Co1 Ti2 (Cmcm) was studied in r²SCAN, where its density of electronic states at ε_F equals 0.85 per eV per atom.